Computed values

compound  space group  case  method  result
H6O2ICl  No. 160  -2% biaxial strain in the (0001) plane  HSE06+D3  frequency of the lowest Γ-point optical mode (negative values denote imaginary frequencies) 56.70 cm^-1
intermetallic Zr6MoSn  No. 200  -  PET-MAD-S 1.6 (machine-learned potential)  cell volume per atom 21.7 Å3/atom
pyrochlore Lu2Ti2O7  -  at 3 GPa  HSEsol  theoretical E_g 4.27 eV
sodium silver fluoride (NaAgF6)  No. 148  +2% uniaxial strain along [1-100], other dimensions held  r²SCAN  theoretical E_g 2.07 eV